Calculations on a vanadium-on-Si substitution in 3C-SiC (F$\bar{4}$3m, #216) (3C polytype, charge 0, spin 1/2, about D2d symmetry, nucleus: Si with 4 C at 1.89 Å, 4.36 Å from the atom with the most spin, mean of 4 alike) with r2SCAN on HSE06 geometries (remark: the isotropic part lacks core polarization) yield a ²⁹Si isotropic hyperfine coupling constant of -1.16 MHz and a ²⁹Si anisotropic hyperfine parameter b (with A∥ = a + 2b) of -0.20 MHz.

With hybrid DFT (HSE06), we obtain for a Ga–Cr defect pair (Ga$_\text{Si}$–Cr$_\text{i}$) in Si (charge 0, spin 5/2, about C3v symmetry, nucleus: Si with 3 Si at 2.34 to 2.39 Å, 1 Ga at 2.47 Å and 1 Cr at 2.74 Å, 2.74 Å from the atom with the most spin, mean of 3 alike) (remark: the isotropic part lacks core polarization) a ²⁹Si isotropic hyperfine coupling constant of 1.05 MHz and a ²⁹Si anisotropic hyperfine parameter b (with A∥ = a + 2b) of -1.53 MHz.